amorphous Ga2O3, O atom (bonded to 3 Ga at 1.85 to 1.92 Å), defect-free, quenched sample 5 by LAK on r2SCAN geometries (remark: such values missed their lab check; a learned potential made the glass) → ¹⁷O NMR quadrupolar coupling parameter C_Q 5.39 MHz
hexagonal La2O3 (P-3m1, #164), Hf–O complex (Hf_{La}–O_{i}), charge +2, spin 1/2, about C1 symmetry, nucleus: O with 1 Hf at 2.05 Å and 3 La at 2.43 to 3.03 Å, 2.43 Å from the atom with the most spin by r2SCAN on HSE06 geometries → ¹⁷O quadrupole coupling constant -4.94 MHz, spin-up minus spin-down electron count in the atom's Voronoi cell 0.279 electrons